First-principles data

perovskite-type SrTiO3, (110) film at -1% biaxial strain, space group Cm, pseudocubic axes a ≤ b / DFT (PBEsol) (remark: not checked against measurements; functionals disagree on whether it's polar; the cell is polar, so this may be a frozen ferroelectric's response; its symmetry isn't settled; omits the quantum motion that keeps real SrTiO3 non-polar) / ionic polarization from formal charges 7.3 μC/cm²
tetragonal (P42/nmc) Hf0.5Zr0.5O2 with Si on 6.25% of the cation sites, clamped to the polar phase's (111) plane at -2% biaxial strain, in its own lowest orientation, one quasi-random Hf15Zr15Si2O64 cell / r2SCAN+rVV10 (remark: not checked against measurements; the tetragonal cell is distorted, and is tetragonal only on average) / mean optical permittivity 4.77
neutral P atom interacting with a neutral Br atom in vacuum, lowest electronic state found / scalar-relativistic r2SCAN / highest occupied orbital energy (1.8 Å apart) -5.05 eV / highest occupied orbital energy (2 Å apart) -5.58 eV
hexagonal GaN, point defect V_N, charge 0, spin 1/2, about Cs symmetry, nucleus: Ga with 3 N at 1.94 to 2.00 Å, 2.96 Å from the atom with the most spin / DD-PBE0 on HSE06 geometries (remark: the isotropic part lacks core polarization) / isotropic ⁶⁹Ga hyperfine coupling a 661 MHz / axial ⁶⁹Ga hyperfine coupling b (A∥ = a + 2b) 28.0 MHz
polar orthorhombic (Pca21) HfO2 with Al on 3.12% of the cation sites and Ta on 3.12% of the cation sites, stress-free, one quasi-random Hf30AlTaO64 cell, uniform polarization reversal through the tetragonal structure / r2SCAN meta-GGA (remark: not checked against measurements; the tetragonal structure is distorted) / switching barrier 63.9 meV per formula unit / energy of the reversed state relative to the start, with the dopants left in place -0.5 meV per formula unit / spontaneous polarization (half the charge switched along c) 49.6 μC/cm²
adsorbed CHC on the Al-terminated (001) surface of θ-CuAl2, 1.46 nm² cell / rev-vdW-DF2 (remark: not checked against measurements) / mean formation energy per adsorbate (0.7 per nm², against CH4(g) and H2(g)) 3.32 eV
Si3N4 on the polar faces of Al0.25Ga0.75N, Si atom (bonded to 3 N at 1.71 to 1.74 Å and 1 Si at 2.41 Å; 2.0 Å from the defect's centre; 0.7 Å into the amorphous Si3N4 from the interface at the N face (000-1) of Al0.25Ga0.75N) at an N vacancy (charge -1; 1.4 Å into the amorphous Si3N4 from the interface at the N face (000-1) of Al0.25Ga0.75N) in a stack / r2SCAN ΔSCF on HSE06 geometries (remark: atoms' shifts narrowly missed their lab check; one small model of the interface; the frozen core made Si's shifts 12% too large in test molecules) / core-level Si 2p binding-energy shift (relative to the same atom without the defect) -1.47 eV
α-quartz SiO2, point defect V_Si, net spin 1 μB at charge -1 and 0 μB at charge -2, in a metastable form at charge -2 / DD-r2SCAN (remark: one charge is never the lowest (negative U); one vibration describes it poorly; such values missed their lab check) / Huang Rhys factor (charge -1, from the geometry of charge -2) 55 / effective phonon energy (charge -1, along the -1/-2 configuration coordinate) 23 meV / Huang Rhys factor (charge -2, from the geometry of charge -1) 51 / effective phonon energy (charge -2, along the -1/-2 configuration coordinate) 23 meV / emission width at 0 K (electron capture at charge -1) 0.50 eV / emission width at 0 K (hole capture at charge -2) 0.49 eV
bare (0001)-oriented Ru, band of the antisymmetric deformation of CH3 bonded to three Ru (the higher in wavenumber of 2 such; one mode per cell) at the reacting site before the step Me* + H* → CH4 (earlier: CH4 dissociates at a bond to H), 1.0 nm² cell / r2SCAN+rVV10 (remark: not checked against measurements) / infrared intensity (per cell, field normal to the surface) 0.0 km/mol
substitutional F on the O site in amorphous In-Ga-O (In:Ga = 1:2), at an O site originally bonded to Ga at 1.89 Å, Ga at 2.10 Å, In at 2.21 Å, In at 2.24 Å / HSE06 (relaxed in HSE06) (remark: a learned potential made the glass; not checked against measurements; one site in one model; includes a lasting rearrangement of the glass) / transition level below conduction band (+1/-1) -0.68 eV
oxidation of the Si–H bond in Si(OH)2F-H by peracetic acid in aqueous solution, 3 further explicit waters, etchant at 1 mol/L, multistep oxidation / ωB97M-V/C-PCM//B3LYP-D4 (remark: this method missed its lab check; probably too high, as this functional overestimates saddles with a long O-O bond) / Gibbs energy of the second transition state relative to the separated reactants (H-O forms, Si-H breaks and O-O breaks, 25 °C) 103.6 kJ/mol
gas-phase dissociative ionization e⁻ + InMeBr → InMe + Br⁺ + 2 e⁻ / B2GP-PLYP-D3(BJ)//ωB97X-D3(BJ) (remark: not checked against measurements) / thermochemical threshold energy at 0 K 13.92 eV
neutral Al atom interacting with a neutral Nb atom in vacuum, lowest electronic state found, relative to the separate atoms / scalar-relativistic r2SCAN (remark: not checked against measurements) / interaction energy (1.8 Å apart) 2.591 eV / interaction energy (2 Å apart) 0.095 eV / interaction energy (2.2 Å apart) -1.435 eV / interaction energy (2.4 Å apart) -2.068 eV
clean RuAl(110) surface, surface Ru atom (bonded to 6 Al and 4 Ru, and to Ti of the adsorbate; 0.2 Å below the adsorbate-free surface's top heavy atom) beside intact adsorbed TiCl4, coverage 1.00 per nm² / PBEsol ΔSCF on r2SCAN+rVV10 geometries (remark: its lab check passed, but had no case like this; partly dissociated, with a bond stretched by over 18%; its calibration, in a metal, may not carry over; at best metastable, as a reacted form is lower) / core-level Ru 3d5/2 binding energy (from the Fermi level, calibrated to one measured line) 279.11 eV
180° (100) wall between ferroelectric domains of Pca21 orthorhombic HfO2, with the tetragonal pattern kept and the polar layers in register, at -3% biaxial strain across the polar axis / r2SCAN+rVV10 / mean bond length of Hf (inside a domain) 2.117 Å / mean bond length of Hf (at the wall) 2.111 Å / mean bond length of Hf (at the moving wall's transition state) 2.118 Å
a-CaMgSi2O6, reaction Mg-O + H2O → Mg-OH + H-O of one molecule with one Mg-O bond, at one 2.02 Å bond picked for a low transition state and for a low product, with the attacked Mg bonded to 5 O, and the leaving O to 1 Si, 1 Mg and 1 Ca at angles of 88° and 118° to the bond / rev-vdW-DF2 on r2SCAN+rVV10 geometries (remark: barely checked against measurements; a learned potential made the glass; other bonds change too; probably about 0.2 eV too low, to judge by coupled cluster on molecules; the search is unsure in glasses with a metal; the attacked bond doesn't fully break; includes a lasting rearrangement of the glass) / transition-state energy (relative to the free gas and the empty glass) -0.90 eV
aqueous conversion of [La(OH)2(H2O)5]⁺ (distorted pentagonal bipyramidal, singlet) to [La(OH)2(H2O)4]⁺ (octahedral, singlet), balanced by liquid water / ωB97M-V/SMD//B3LYP-D4 with no outer waters (remark: not checked against measurements) / standard Gibbs energy change at 25 °C -7.0 kJ/mol
In at the Σ5 (310)[001] symmetric tilt grain boundary in fcc Cu, one solute atom per 0.81 nm² / RPBE (remark: only its sign in r2SCAN was checked against measurements) / Rice-Wang change in the work of separation per solute atom (negative if embrittling) (solute left where the cleavage finds it) -0.08 eV
amorphous InGaZnO4, In atom (with a share of the trapped electrons; neighbours O at 2.18, 2.24 and 2.40 Å; nearest metal Ga at 2.77 Å; 2.56 Å from the defect) at an O vacancy holding one H (charge -1; as H on metal; the missing O was bonded to 1 In, 1 Ga and 1 Zn; nearest metals Ga at 1.8 Å, Zn at 2.1 Å, In at 2.6 Å, Zn at 2.7 Å and Zn at 3.3 Å) / LAK ΔSCF on r2SCAN geometries (remark: not checked against measurements; a learned potential made the glass; it may ionize in a larger cell; metals trap two of the electrons, and in HSE06 such forms are almost never as stable as charge +1; includes a lasting rearrangement of the glass; without the cell's charged background, about 0.2 eV higher per unit of positive charge) / core-level In 3d binding-energy shift (relative to its element's mean in the defect-free film) -0.20 eV
clean InP(001)-2×4 with mixed dimers, reaction GaCl3(g) → GaCl2* + Cl* (dissociative adsorption; GaCl2 goes to the P atom and Cl to the In atom) at the two atoms of one dimer (bare In and bare P), 2.77 nm² cell / HSE06-D3(BJ)//r2SCAN+rVV10 (remark: r2SCAN+rVV10 missed its lab check on barriers; the saddle may be that of another motion) / activation barrier (from the adsorbed state) 0.38 eV / transition-state energy (relative to the separated reactants) -1.89 eV / reverse barrier 0.01 eV / overall barrier (largest rise from any state to a later one) 0.38 eV
amorphous TiO2 with 4.1 OH per nm², reaction O-H* + Hf(MeCp)2Me2 → O-Hf(MeCp)2Me* + CH4 (Hf(MeCp)2Me2 = dimethylbis(methylcyclopentadienyl)hafnium), 1.46 nm² cell / r2SCAN+rVV10 (remark: this method missed its lab check on barriers; one patch of a glass that a learned potential made) / activation barrier (from the adsorbed state) 0.32 eV / transition-state energy (relative to the separated reactants) -0.89 eV
bare Mo(110), reaction MoCl5 → MoCl4* + Cl* at a full inhibitor layer of 3-hexyne (bound by hexyne → C6H9* + ½ H2; 3.3 per nm²), less one molecule per cell,, 1.54 nm² cell / optB88-vdW//r2SCAN+rVV10 (remark: not checked against measurements; other bonds change too) / reaction energy (from the separated reactants to the adsorbed products) -4.83 eV
amorphous oxide with a metal composition of In:Ga:Zn = 3:1:1, O atom (bonded to 2 In, 1 Ga and 1 Zn at 1.97 to 2.27 Å), defect-free, quenched sample 1 / HSE06 on r2SCAN geometries (remark: such values missed their lab check; a learned potential made the glass) / quadrupole coupling C_Q of ¹⁷O 1.20 MHz
cubic GaAs, point defect Ru_i, charge +2, atom: As with 4 Ga at 2.49 to 2.50 Å and 1 Ru at 2.80 Å, 2.8 Å from the defect / HSE06 ΔSCF on r2SCAN geometries (remark: such values missed their lab check; one k-point can split like atoms by about 0.3 eV) / core-level As 3d binding-energy shift (relative to the perfect crystal) 0.69 eV
an extra In atom in amorphous SiBCN with 8% H, charge +1, Fermi level at mid-gap, mean over cells' lowest sites / HSE06 on r2SCAN geometries (remark: not checked against measurements; the glass is a bond-switching model; the guest binds to a flaw of the glass in some cells; the glass settled further in some cells) / solution energy (against a free In atom) -1.92 eV
reaction [Cr(C3H4N2)(H2O)5]³⁺ ⇌ [Cr(C3H4N2)(OH)(H2O)4]²⁺ + H⁺ in aqueous solution, ligand, in any protonation state: pyrazole / r2SCAN-D4/SMD//B3LYP-D4 with no outer waters and a literature proton hydration energy (remark: the same calculation in ωB97M-V/SMD missed its lab check; the method's mean absolute error on like measurements is 4.0 log units) / pKa at 25 °C -4.8
beta-Ga2O3 in C2/m, point defect As_Ga, octahedral Ga site, neutral, 1e20 defects/cm³ / r2SCAN + T-matrix and Boltzmann transport (remark: this method missed its lab check) / mean phonon-defect scattering rate from the mass change alone (1.5 THz) 0.0025 ns⁻¹ / mean phonon-defect scattering rate from the mass change alone (2 THz) 0.0095 ns⁻¹ / mean phonon-defect scattering rate from the mass change alone (3 THz) 0.054 ns⁻¹ / mean phonon-defect scattering rate from the mass change alone (4 THz) 0.44 ns⁻¹ / mean phonon-defect scattering rate from the mass change alone (6 THz) 0.47 ns⁻¹
amorphous indium zinc oxide with an atomic In:Zn ratio of 5:1, O atom (bonded to 3 In and 1 Zn; 2.50 Å from the defect) at an O vacancy (charge +2; the missing O was bonded to 4 In; nearest metals In at 2.1 Å, In at 2.2 Å, In at 2.3 Å, In at 2.3 Å and In at 3.4 Å) / HSE06 on r2SCAN geometries (remark: such values missed their lab check; a learned potential made the glass; includes a lasting rearrangement of the glass) / quadrupole coupling C_Q of ¹⁷O 2.51 MHz
neutral H atom interacting with a neutral Cr atom in vacuum, lowest electronic state found, classical scattering by the repulsive part of the potential, by centre-of-mass energy / scalar-relativistic MP2 (remark: not checked against measurements) / momentum-transfer cross section (at 100 eV) 0.780 Å² / momentum-transfer cross section (at 300 eV) 0.355 Å²
polar orthorhombic (Pca21) HfO2 with Y on 6.25% of the cation sites and Nb on 6.25% of the cation sites, (001) film at -2% biaxial strain, one quasi-random Hf28Y2Nb2O64 cell, single domain, axis 1 the long one and 3 along the polarization as counted from fluorite / DFT (PBEsol) (remark: not checked against measurements) / piezoelectric constant e33 -0.75 C/m² / piezoelectric constant e31 -0.92 C/m² / piezoelectric constant e32 -1.45 C/m² / piezoelectric constant e15 -0.02 C/m² / piezoelectric constant e24 0.88 C/m²
beta-SiC, point defect Ni_i / r2SCAN with HSE06 band edges (remark: a lower state may be missing; a further charge may be stable; a charge may not be stable) / highest stable charge 2 e
gas-phase reaction GeH3Cl → GeH2Cl + H / PBE0-D3(BJ) / Ge-H distance to the leaving ligand in the reactant 1.523 Å / total Wiberg-Mayer bond order to the leaving ligand 0.94 / relaxed force constant of the bond that breaks 276 N/m / Bader charge on the leaving ligand in the reactant -0.32 e / electronic dissociation energy to unrelaxed fragments 352 kJ/mol